compound  symmetry  theory  magnetic moment [μB per atom]
rhombohedral LiBiTe₂  R-3m  r2SCAN+rVV10  0.00
orthorhombic perovskite lanthanum manganese oxide  -  r2SCAN  0.80
monoclinic CdTi₈Sn₁₅O₃₂  Cm  r2SCANh  0.00
orthorhombic Sr₂CuSn₆  Amm2  r2SCAN+rVV10  0.00